{"compound": "hexagonal Zr2N2Te", "space_group": "P63/mmc, #194", "system": "under 5 GPa pressure", "method": "r2SCAN", "lowest optical phonon at the zone centre (negative if imaginary) [cm⁻¹]": 74.32}
{"compound": "trigonal RbLi2ScAs2", "space_group": "P-3m1, #164", "method": "LDA", "lowest optical phonon at the zone centre (negative if imaginary) [cm⁻¹]": 68.72}